DFT results

crystal & symmetry & theory & magnetization M [Bohr magnetons per atom] \\
\hline
Ti$_{2}$InC MAX phase & - & r²SCAN & 0.00 \\
antiperovskite Ti$_{3}$InC & Pm$\bar{3}$m & PBEsol & 0.00 \\